DFT results

According to HSE06, Li_Zn–N_O in InGaZnO4 [#10] (Ga and Zn ordered in rows, charge +1, spin 1/2, on the O site with 2 Ga and 2 Zn at a mean 2.03 Å, about C1 symmetry, nucleus: In with 6 O at 2.09 to 2.28 Å, 3.02 Å from the atom with the most spin) (remark: this charge is never the stable one; the isotropic part lacks core polarization) has an isotropic hyperfine coupling constant a_iso for ¹¹⁵In of -32.8 MHz and an anisotropic ¹¹⁵In hyperfine interaction constant b (A∥ = a + 2b) of 0.83 MHz.